Calculated properties

amorphous oxide with a metal composition of In:Ga:Zn = 2:3:1, O atom (bonded to 1 In and 2 Ga; 2.84 Å from the defect) (the lower in coupling of 2 such) at an O vacancy holding two H (charge 0; as two H on metals; the missing O was bonded to 1 In and 2 Ga; nearest metals Ga at 1.8 Å, In at 2.2 Å, Ga at 2.4 Å, Ga at 3.4 Å and Ga at 3.8 Å); r²SCAN (remark: such values missed their lab check; a learned potential made the glass); quadrupole coupling C_Q of ¹⁷O: 4.48 MHz; field-gradient asymmetry η: 0.81
ZrN in Fm-3m, No. 225, tensile axis ∥ [210], all other σij = 0; r²SCAN; distance between the Zr-N neighbours that the load stretches most (at 0% tensile strain): 2.293 Å; distance between the Zr-N neighbours that the load stretches most (at 1% tensile strain): 2.307 Å; distance between the Zr-N neighbours that the load stretches most (at 2.5% tensile strain): 2.329 Å; distance between the Zr-N neighbours that the load stretches most (at 5% tensile strain): 2.368 Å; distance between the Zr-N neighbours that the load stretches most (at 7.5% tensile strain): 2.410 Å; distance between the Zr-N neighbours that the load stretches most (at 10% tensile strain): 2.455 Å
gaseous InF(NH2)2, name: diamidofluoroindium; binary-encounter-Bethe (BEB) theory on G0W0 levels//ωB97X-D3(BJ) (remark: not checked against measurements); total electron-impact ionization cross section at 10 eV: 0.00243 Å²; total electron-impact ionization cross section at 12 eV: 0.403 Å²; total electron-impact ionization cross section at 15 eV: 1.37 Å²; total electron-impact ionization cross section at 20 eV: 3.43 Å²; total electron-impact ionization cross section at 30 eV: 6.55 Å²; total electron-impact ionization cross section at 50 eV: 9.71 Å²
atomistic model 2 of the all-amorphous SiO2-on-InGaZnO4 stack, Ga atom (bonded to 5 O at 1.79 to 2.16 Å; 2.7 Å from the defect's centre; 4.7 Å into the amorphous InGaZnO4 from the interface) at an O vacancy with added N (charge +5; 2.8 Å into the amorphous InGaZnO4 from the interface) in a stack; HSE (remark: one small model of the interface; includes a wider rearrangement of the stack; an unsure alignment; atoms move off their sites; the defect has rebonded away from its first site); intrinsic-atomic-orbital (IAO) charge of Ga (ground state): 1.05 e
BCl3 on the clean C(100) (2×1) surface, dimers symmetric, molecular adsorption, coverage 0.99 nm⁻²; ωB97M-V//r2SCAN+rVV10 (remark: the same calculation in r2SCAN+rVV10 missed its lab check; at best metastable, as a reacted form is lower in r2SCAN+rVV10); adsorption energy (negative if bound): -0.52 eV
single Cl atom inserted into amorphous Ta50N32O18, in one cell, at the highest saddle of the easiest endless path, with nearby atoms Ta 2.30, Ta 2.33, Ta 2.45, N 2.48, N 2.62, Ta 2.65, Ta 2.90 Å away; r²SCAN (remark: a learned potential made the glass); Bader charge of Cl: -0.80 e; rough partial volume of Cl: 29.5 Å³; largest displacement of a host atom (one of N): 1.92 Å
monoclinic ZrO2 in P21/c, Si on Zr's site next to interstitial O, charge -2, at a 3-fold site of O, C1 symmetry, local vibrational mode: the highest of 3, mainly a stretch of O-Si; PBEsol at r2SCAN's lattice (remark: its lab check passed, but had no case like this); harmonic wavenumber (72-site cell, one k-point): 955 cm-1
ordered Sc0.125Al0.875N in Cm, No. 8, B(Sc) center, chemically ordered alloy; HSE; highest stable charge: 1 e; lowest stable charge: 0.00 e
the gas-phase ligand exchange AlH(CH3)2 + SnCl4 → AlH(CH3)Cl + Sn(CH3)Cl3; transition-state theory with Eckart tunneling on r2SCAN-D4//ωB97X-D3(BJ) (remark: not checked against measurements; overstated, as the saddle lies below the reactants); log10 of the rate constant in cm³ molecule⁻¹ s⁻¹ (100 °C, high-pressure limit): -14.6; log10 of the rate constant in cm³ molecule⁻¹ s⁻¹ (200 °C, high-pressure limit): -14.6; log10 of the rate constant in cm³ molecule⁻¹ s⁻¹ (300 °C, high-pressure limit): -14.6; log10 of the rate constant in cm³ molecule⁻¹ s⁻¹ (400 °C, high-pressure limit): -14.6
SiO2 on Si0.75Ge0.25(110) strained to the silicon lattice, Si dangling bond (backed by three Si, a centre of the Pb family) near the interface, 0.9 Å into the Si0.75Ge0.25 from interface 1, total charge 0, reaction: Si• + H2S → Si-SH + H; r²SCAN (remark: one path at one site in one model; the bonds that change differ from those named; the released atom ends up bonded, not free; not checked against measurements); energy of the transition state relative to the neutral dangling bond alone and H2S in the gas: 0.91 eV
3C-SiC in F-43m, No. 216, Co(i) center, defect conc. 1E20/cm3, q = +1, 2 unpaired e⁻, excl. free-carrier scattering; HSE06 (partly with r2SCAN force constants) + T-matrix and Boltzmann transport (remark: the same calculation in r2SCAN missed its lab check on dopants that give free carriers; the defect's scattering is probably a little low; leaves out scattering by the defect's spin or reorientation; may not be converged in the phonon mesh; from a small supercell, whose images affect the defect strongly); lattice thermal conductivity at 200 K: 296 W/(m K); lattice thermal conductivity at 400 K: 172 W/(m K); lattice thermal conductivity at 600 K: 125 W/(m K)
Mo2C in Pbcn, No. 60, Zn impurity, chemical-potential range limited by precipitation of the pure elements or by vacancies forming spontaneously, without other compounds as competing phases; r²SCAN (remark: this method missed its lab check); equilibrium activation energy of diffusion by Mo vacancies, from its most stable site (Mo-rich): 5.03 eV; equilibrium activation energy of diffusion by Mo vacancies, from its most stable site (C-rich): 4.77 eV
indium gallium oxide (amorphous, 1 In per 2 Ga), O atom (bonded to 3 Ga; 3.46 Å from the defect) at an O vacancy (charge 0; the missing O was bonded to 3 Ga; nearest metals Ga at 1.6 Å, Ga at 1.7 Å, Ga at 2.3 Å, Ga at 2.9 Å and Ga at 3.1 Å); r²SCAN (remark: such values missed their lab check; a learned potential made the glass); quadrupole coupling C_Q of ¹⁷O: 4.80 MHz; field-gradient asymmetry η: 0.38
RhCl(CO)2* dissociation into RhCl(CO)* and CO* on Zn-precovered Rh(111) (15.9 Zn/nm²), A = 1.01 nm²; r2SCAN+rVV10//rev-vdW-DF2 (remark: the same calculation in rev-vdW-DF2 missed its lab check on clean surfaces' barriers; the slab's lower magnetic state isn't used); energy of the transition state relative to the gas-phase reactant: -1.66 eV; energy of the transition state less that on the clean surface, both relative to the gas: 2.16 eV
the reaction acac* → CH3C(O)CHC(CH2)O* + H* on Al/Cu-terminated η2-CuAl(001) (axes b < c < a), acac: acetylacetonate; r2SCAN+rVV10//rev-vdW-DF2 (remark: the same calculation in rev-vdW-DF2 missed its lab check); activation barrier from the adsorbed reactant: 0.93 eV
amorphous oxide with a metal composition of In:Ga:Zn = 2:1:1, H atom (neighbours In at 1.80 Å (which has 4 O), In at 1.93 Å (5 O); nearest O at 2.66 and 2.67 Å) at an O vacancy holding two H (charge 0; as two H on metals; the missing O was bonded to 3 In; nearest metals In at 1.9 Å, In at 2.1 Å, In at 2.3 Å, In at 3.1 Å and Ga at 3.4 Å); LAK on r2SCAN geometries (remark: such values missed their lab check, which had only other elements; a learned potential made the glass); quadrupole coupling C_Q of ²H: 0.070 MHz; field-gradient asymmetry η: 0.20
cubic GaP, Sb(Ga) center, charge 0, atom: P with 3 Ga at 2.32 to 2.36 Å and 1 Sb at 2.63 Å, 2.6 Å from the defect; HSE06 ΔSCF on r2SCAN geometries (remark: such values missed their lab check, which had only other elements; one k-point can split like atoms by about 0.3 eV); core-level P 2p binding-energy shift (relative to the perfect crystal): -0.54 eV
Sn in I41/amd, No. 141, β-tin-type (A5) structure, tensile loading along [001] with all remaining stresses relaxed to zero; RPBE (remark: past the first instability in r2SCAN); true tensile stress (at 20% tensile strain): 3.29 GPa
Pca2_1 Hf0.5Zr0.5O2 (111) slab in vacuum (10 cation layers), polarization along the c axis, alternating Hf/Zr layers, OH⁻ added to the positive side and H⁺ to the negative side, 1 of each per 45 Å² surface cell; r2SCAN+rVV10 (remark: not checked against measurements); mean cation Bader charge in cation layer 1 (counted from the polarization's positive face): 2.65 e; mean cation Bader charge in cation layer 2 (counted from the polarization's positive face): 2.67 e; mean cation Bader charge in cation layer 3 (counted from the polarization's positive face): 2.67 e; mean cation Bader charge in cation layer 4 (counted from the polarization's positive face): 2.67 e; mean cation Bader charge in cation layer 5 (counted from the polarization's positive face): 2.67 e; mean cation Bader charge in cation layer 6 (counted from the polarization's positive face): 2.67 e
PtSi in Pnma, No. 62, MnP prototype, b < a < c setting, [010] tensile loading, other stresses relaxed to zero; GGA-PBEsol (remark: in r2SCAN the structure is unstable, or nearly so, even before it's strained); true tensile stress (at 14.2% tensile strain): 17.6 GPa; true tensile stress (at 15% tensile strain): 17.6 GPa; true tensile stress (at 15.6% tensile strain): 17.4 GPa; true tensile stress (at 16.2% tensile strain): 16.9 GPa; true tensile stress (at 17.5% tensile strain): 14.8 GPa
the gas-phase ion-pair formation e⁻ + PMe2(tBu) → PMe2⁻ + tBu⁺ + e⁻; B2GP-PLYP-D3(BJ)//ωB97X-D3(BJ) (remark: not checked against measurements); thermochemical threshold energy at 0 K: 8.94 eV
wurtzite GaN, (Li(Ga) + O(N)) complex, charge +1, spin 1, about C1 symmetry, nucleus: N with 3 Ga at 1.90 to 1.92 Å and 1 Li at 1.94 Å, 3.35 Å from the atom with the most spin; DD-PBE0 on HSE06 geometries; isotropic ¹⁴N hyperfine coupling a: 3.88 MHz; axial ¹⁴N hyperfine coupling b (A∥ = a + 2b): 2.59 MHz; quadrupole coupling eQVzz/h of ¹⁴N: -1.20 MHz; net spin on the atom (in its Voronoi cell): 0.111 electrons
indium zinc oxide (amorphous, 2 In per 1 Zn), O atom (neighbours In at 2.11 Å (which has 4 O), In at 2.18 Å (6 O), In at 2.19 Å (5 O), In at 2.23 Å (5 O); 2.67 Å from the defect) at an O vacancy holding one H (charge -1; as H on metal; the missing O was bonded to 3 In; nearest metals In at 1.7 Å, In at 1.9 Å, In at 2.2 Å, In at 3.3 Å and In at 3.7 Å); LAK on r2SCAN geometries (remark: such values missed their lab check; a learned potential made the glass; it may ionize in a larger cell; metals trap two of the electrons, and in HSE06 such forms are almost never as stable as charge +1); quadrupole coupling C_Q of ¹⁷O: 1.81 MHz; field-gradient asymmetry η: 0.43
gaseous SnCl2(OH)2, name: dichlorodihydroxotin; binary-encounter-Bethe (BEB) theory on G0W0 levels//ωB97X-D3(BJ) (remark: this method missed its lab check); peak total electron-impact ionization cross section: 13.5 Å²